O-vacancy–2F complex near the interface of an orthorhombic HfO<sub>2</sub>(100) layer on amorphous SiO<sub>2</sub>, 0.3 Å into the orthorhombic HfO2 from interface 1 | HSE (remark: one site in one model; a metastable level; involves a charge at which the stack's own anions bond to each other; this method missed its lab check) | ε(+2/+1) − E<sub>VBM</sub> (orthorhombic HfO<sub>2</sub>) 1.76 eV
gas-phase dissociation InH3(AsH3)⁻ (rearranged) → InH3⁻ + AsH3 | ωB97M-V//ωB97X-D3(BJ) (remark: not checked against measurements) | D(0 K) 0.34 eV
amorphous In-Ga-O with In:Ga = 1:2, O atom (neighbours Ga at 1.85 Å (which has 4 O), Ga at 1.90 Å (5 O), In at 2.11 Å (5 O); 2.6 Å from the defect) at an O vacancy (charge +2; the missing O was bonded to 3 Ga; nearest metals Ga at 1.8 Å, Ga at 2.1 Å, Ga at 2.8 Å, In at 3.1 Å and Ga at 3.5 Å), 1 eV broadening, energy scale calibrated to ZnO's measured peak | LAK with a full core hole on r2SCAN geometries (remark: not checked against measurements; a learned potential made the glass) | O K-edge σ<sub>abs</sub> at peak 1 of 2 1.45 Mb | O K-edge absorption cross section at the 2nd of 2 peaks 0.66 Mb
NH<sub>3</sub>* on hfac-precovered Rh(211) (1.7 hfac/nm²), 1.78 nm² cell, hfac: hexafluoroacetylacetonate | optB88-vdW//rev-vdW-DF2 (remark: the same calculation in rev-vdW-DF2 missed its lab check on clean surfaces; the layer has a lower arrangement that the search missed; the search may have missed a lower arrangement of the layer; the clean surface's cell may differ in width) | coverage-induced change in adsorption energy from the clean surface (positive if weaker) -0.48 eV
adsorbate-free Ti(0001) surface, ordered monolayer of the thiol C12H26S (R-SH → RS* + ½ H2, R = dodecyl) | optB88-vdW on rev-vdW-DF2 geometries (remark: this kind of calculation missed its lab check; r2SCAN+rVV10's magnetism here may be an artefact; at one density or more, without spin, though the layer may be magnetic) | molecular areal density of lowest energy per molecule (candidates 3.85, 4.49 and 5.39) 3.85 molecules/nm²
the reaction Hf(CH3O)(MeCp)2(CH3)(NH3)* → Hf(CH3O)(MeCp)2(NH3)* + CH3* on Hf/N-terminated HfN(100) | optB88-vdW//rev-vdW-DF2 (remark: the same calculation in rev-vdW-DF2 missed its lab check) | forward barrier E<sub>a</sub>,fwd, referenced to the adsorbed reactant 1.34 eV
c-boron nitride, Si<sub>B</sub>–v<sub>N</sub> complex, charge 0, spin 1, about C3v symmetry, nucleus: B with 4 N at 1.56 to 1.58 Å, 4.66 Å from the atom with the most spin, mean of 3 alike | HSE | ¹¹B nuclear quadrupole coupling eQV_zz/h 0.14 MHz | Voronoi spin population of the atom 0.005 electrons | s-projected spin magnetization within the atom's PAW sphere 0.001 electrons | p-orbital spin population in the atom's PAW sphere 0.004 electrons
otherwise H-terminated Si(110), band of the Si-H stretch of SiH bonded to Ge and two Si (one mode per cell) beside the reacting site before the step GeH4(g) → GeH3* + H* (at two bonded surface atoms (bare Ge and bare Ge)), 1.3 nm² cell | r2SCAN+rVV10 | average interatomic distance in the bonds that stretch 1.497 Å | bond-projected interatomic force constant in Cartesian coordinates 15.6 eV/Å²
wurtzite GaN (P63mc), As on N's site next to Be on Ga's site, charge 0, spin 1/2, about Cs symmetry, nucleus: Ga with 4 N at 1.94 to 1.95 Å, 4.77 Å from the atom with the most spin, mean of 2 alike | HSE (remark: the isotropic part lacks core polarization) | ⁶⁹Ga isotropic hyperfine coupling 25.1 MHz | dipolar hyperfine coupling T(⁶⁹Ga) (A∥ = A<sub>iso</sub> + 2T) 5.02 MHz
amorphous In-Ga-O with In:Ga = 1:5, O atom (bonded to 3 Ga; 2.93 Å from the defect) at an O vacancy holding one H (charge -1; as H on metal; the missing O was bonded to 1 In and 2 Ga; nearest metals Ga at 1.6 Å, Ga at 2.0 Å, In at 2.2 Å, Ga at 3.3 Å and Ga at 3.3 Å) | HSE06 on r2SCAN geometries (remark: such values missed their lab check; a learned potential made the glass; metals trap two of the electrons, and in HSE06 such forms are almost never as stable as charge +1) | electric quadrupole coupling constant C_Q of the O-17 nucleus 5.70 MHz
diamond-cubic Ge (Fd-3m), S on Ge's site next to Sb on Ge's site, at the measured lattice, charge +1, atom: Ge with 1 S at 2.39 Å and 3 Ge at 2.44 to 2.47 Å, 2.4 Å from the defect | HSE06 ΔSCF on r2SCAN geometries (remark: such values missed their lab check; one k-point can split like atoms by about 0.3 eV) | Ge 2p core-electron binding energy shift (ΔCEBE) relative to the pristine lattice 0.79 eV
gas-phase reaction AlH(CH<sub>3</sub>)<sub>2</sub> + PH<sub>3</sub> → AlH(CH<sub>3</sub>)(PH<sub>2</sub>) + CH<sub>4</sub> | transition-state theory with Eckart tunneling on ωB97M-V//ωB97X-D3(BJ) (remark: this method missed its lab check on rates) | log₁₀ of the rate coefficient in cm³ molecule⁻¹ s⁻¹ at 100 °C in the high-pressure limit -26.7 | log₁₀ of the rate coefficient in cm³ molecule⁻¹ s⁻¹ at 200 °C in the high-pressure limit -23.9 | log₁₀ of the rate coefficient in cm³ molecule⁻¹ s⁻¹ at 300 °C in the high-pressure limit -22.0 | log₁₀ of the rate coefficient in cm³ molecule⁻¹ s⁻¹ at 400 °C in the high-pressure limit -20.7
amorphous Ga-Zn oxide (Ga:Zn = 1:5), O atom (neighbours Ga at 1.85 Å (which has 4 O), Ga at 1.89 Å (4 O), Zn at 2.13 Å (2 O), Zn at 2.20 Å (5 O); 3.36 Å from the defect) at an O vacancy holding one H (charge -1; as H on metal; the missing O was bonded to 1 Ga and 3 Zn; nearest metals Zn at 1.6 Å, Zn at 2.2 Å, Zn at 2.2 Å, Ga at 2.3 Å and Zn at 3.3 Å) | LAK ΔSCF on r2SCAN geometries (remark: not checked against measurements; a learned potential made the glass; it may ionize in a larger cell; metals trap two of the electrons, and in HSE06 such forms are almost never as stable as charge +1; without the cell's charged background, about 0.2 eV higher per unit of positive charge) | O 1s core-level shift (CLS) from the mean O binding energy in the pristine film -0.07 eV
a Ge dangling bond (backed by three Ge) with added OH near the interface of HfO2 on Ge(001), 0.6 Å into the Ge from interface 2, the lower (001) face of Ge against HfO2 | HISS (remark: one site in one model; shallow levels aren't counted; a lower structure may be missing; the passivant also bonds to other atoms; a nearby site is lower; a lower state of another sort isn't counted; its depth differs with its charge) | q for all E<sub>F</sub> within the Ge band gap 0.00 e
P-4m2 GaAlAs<sub>2</sub> with 3.4×10²⁰ O atoms/cm³ occupying 1.56% of the As positions, ordered alloy, periodic array of neutral dopants, at the undoped r2SCAN lattice, site symmetry mm2, no spin-orbit coupling | LAK on r2SCAN geometries (remark: not checked against measurements; another form is close in energy, and other methods may prefer it) | doping-induced shift of the lowest majority-spin CBM sublevel -0.284 eV | spectral weight of the lowest CBM-derived majority-spin level 9 % | doping-induced shift of the second-lowest majority-spin CBM sublevel 0.070 eV | spectral weight of the second-lowest CBM-derived level (majority spin) 76 %
V at the Cu(111)/3C-SiC(111) coincidence interface with Si-terminated SiC, one solute atom per 0.72 nm², matched at 13:9 surface cells, rotated by 13.9°, SiC strained by -1.4% and -1.4% | r²SCAN (remark: not checked against measurements; an idealized interface, with no sites tried inside the SiC; the conductor would break within itself first; includes a transfer of charge that parted faces wouldn't have) | ΔE<sub>seg</sub> (free surface) for a solute moving from a bulk Cu substitutional site onto the SiC fracture surface, negative if bound -0.70 eV
La<sub>2</sub>Si<sub>2</sub>O<sub>7</sub> in the amorphous state, one Kr atom, at one cell's lowest site, centred 2.25 Å from the nearest atom of the undisturbed glass, closest contact Kr to O 2.88 Å | r2SCAN+rVV10 (remark: not checked against measurements; a learned potential made the glass; bonds of the glass change) | energy of solution from the gas phase (negative if energetically favourable) 0.57 eV | zero-point energy correction to the solution energy 0.02 eV
zinc-blende InP (F-43m), P on In's site next to Sn on In's site, charge +1, Cs symmetry | PBEsol at r2SCAN's lattice | ⟨d(P–P)⟩ over 3 P neighbors of the defect P (64-site cell, single k-point) 2.267 Å
amorphous In-Ga-Zn oxide (In:Ga:Zn = 4:1:1), Ga atom (bonded to 5 O; 3.26 Å from the defect) at an O vacancy holding one H (charge +1; as H on metal; the missing O was bonded to 3 In and 1 Zn; nearest metals In at 2.2 Å, In at 2.3 Å, Zn at 2.5 Å, In at 2.6 Å and Ga at 3.3 Å) | LAK on r2SCAN geometries (remark: such values missed their lab check; a learned potential made the glass; the sign means little, as η is near 1) | quadrupole interaction constant C_Q of the ⁷¹Ga nucleus -16.1 MHz
A-type lanthanum oxide, Al<sub>La</sub>–N<sub>O</sub> complex, charge +2, at a 4-fold site of O, C1 symmetry, local vibrational mode: the 2nd highest of 5 | r²SCAN | kinetic energy distribution (KED) fraction for the Al atom in the defect 0.44 | mode kinetic energy fraction on O at 1.78 Å from the defect Al atom (higher value of 2 such neighbors) 0.28 | mode kinetic energy fraction on O at 1.78 Å from the defect Al atom (lower value of 2 such neighbors) 0.23 | angle between the c axis and the displacement of the defect Al atom 84 degrees
amorphous 2:3:1 indium-gallium-zinc oxide, O atom (neighbours Ga at 1.87 Å (which has 5 O), Ga at 1.92 Å (4 O), Zn at 2.05 Å (5 O); 2.42 Å from the defect) at an O vacancy holding one H (charge -1; as H on metal; the missing O was bonded to 1 In, 2 Ga and 1 Zn; nearest metals Zn at 1.6 Å, Ga at 2.0 Å, Ga at 2.1 Å, In at 2.5 Å and Ga at 2.9 Å) | LAK ΔSCF on r2SCAN geometries (remark: not checked against measurements; a learned potential made the glass; it may ionize in a larger cell; metals trap two of the electrons, and in HSE06 such forms are almost never as stable as charge +1; without the cell's charged background, about 0.2 eV higher per unit of positive charge) | O 1s core-level shift (CLS) from the mean O binding energy in the pristine film -0.11 eV
amorphous In-Ga oxide (In:Ga = 2:1), O atom (bonded to 3 In and 1 Ga at 1.83 to 2.36 Å), defect-free, quenched sample 7 | r²SCAN (remark: such values missed their lab check; a learned potential made the glass) | electric quadrupole coupling constant C_Q of the O-17 nucleus 4.20 MHz | EFG asymmetry parameter η 0.86
clean Ru(10-10) surface after uptake of 8.7 I atoms/nm², reaction HI(g) → I(surface) + 1/2 H2(g), 0.92 nm² cell | RPBE//r2SCAN+rVV10 (remark: r2SCAN+rVV10 missed its lab check; its electronic state is in doubt; r2SCAN+rVV10's magnetism here may be an artefact) | cumulative average reaction energy up to this coverage, starting from zero -1.18 eV
reaction CoCp2(g) + 20 N2O(g) → Co(s) + 10 CO2(g) + 5 H2(g) + 20 N2(g) | r2SCAN+rVV10//rev-vdW-DF2 (remark: this method missed its lab check, putting depositions too far uphill) | ΔE<sub>elec</sub> of reaction -48.50 eV | reaction Gibbs energy at 200 °C with all gaseous species at partial pressures of 1 bar -59.51 eV | reaction Gibbs energy at 300 °C with all gaseous species at partial pressures of 1 bar -61.46 eV | reaction Gibbs energy at 400 °C with all gaseous species at partial pressures of 1 bar -63.46 eV